Simulation summary

Mn migration by the interstitial mechanism in IrSi (Pnma) (axes b < a < c) was studied in optB86b-vdW on r²SCAN geometries (remark: not checked against measurements), where its migration energy along [010] equals 1.87 eV, its migration barrier within the (100) plane equals 1.87 eV, its E_m (3D) equals 1.98 eV and its solution energy at the highest saddle point, relative to bulk Mn equals 3.23 eV.
diffusion of the pair of substitutional Si and a vacancy on Al sites along the Σ11 (113)[1-10] symmetric tilt grain boundary in L12 Al3Sc was studied in r2SCAN meta-GGA (remark: not checked against measurements; a lower path may exist), where its migration barrier along [1-10] equals 1.07 eV, its migration barrier along [33-2] equals 1.28 eV, its excess migration barrier over bulk for the easiest direction equals -0.10 eV and its migration barrier in the easiest direction minus the bulk's, plus the segregation energy equals -0.27 eV.